Simulation summary

1. orthorhombic InAl3As2Sb2 [Cmm2], neutral Va_As, 32-site supercell: DFT (LDA) (remark: doubtful: the moment doesn't fit the electron count, so bands are partly filled on this k-mesh) total spin magnetic moment of the cell 0.552 μB, largest atomic spin magnetic moment 0.028 μB
2. tetragonal Pb3Sn2SSe4 [I4/mmm], (100)-oriented surface, 8.5-Å-thick slab: DFT-r2SCAN computed bandgap energy 1.10 eV
3. MgTiZn [P4/nmm], (100) surface, 7.9 Å film: DFT-HSE06 density of electronic states g(E) within roughly 0.2 eV on either side of the Fermi level 0.542 states/eV per atom
4. W2Mo4RuIr [Pmmm]: PET-OMat-S (machine-learned potential) polycrystalline shear modulus in the Voigt-Reuss-Hill approximation 100.0 GPa, E_Hill 267.0 GPa, Poisson's ratio (Voigt–Reuss–Hill average) 0.334, polycrystalline P-wave velocity 5.369 km/s, isotropic aggregate VS 2.678 km/s, Debye temperature (elastic) 358.4 K